Simulation summary

The (001) surface plane of CoWP [Pnma, no. 62] (film thickness 13.4 Å) was studied in GGA-PBEsol, where its mean NN distance equals 2.241 Å, its geometric slab thickness excluding atomic radii equals 12.10 Å and its separation of the closest pair of atoms equals 2.145 Å. A sheet of MoVS4 [Pmma] (1 layer) was studied in PBE+D3(BJ), where its mean NN distance equals 2.357 Å, its thickness d from the bottommost to the topmost atom equals 3.069 Å, its length of lattice vector a equals 3.151 Å and its b lattice parameter equals 5.472 Å. Within GGA-PBEsol, the (100) surface plane of Pt2InAs [Pmn21, no. 31] (film thickness 3.7 Å) is found to have a mean NN distance of 2.515 Å, a geometric slab thickness excluding atomic radii of 2.899 Å and a separation of the closest pair of atoms of 2.458 Å. Within GGA-PBE, the (10-10) surface of MoC [P63/mmc] (12.6 Å film) is found to have a mean NN distance of 2.158 Å, a geometric slab thickness excluding atomic radii of 11.21 Å and a separation of the closest pair of atoms of 2.086 Å.